According to DFT-PBEsol, iodine incorporated on the selenium sublattice (site 1 of 3) in Rb2GeSe3 [C2/m] (I doping level: 5.56%) has a maximum site-projected spin moment of 0.135 Bohr magnetons.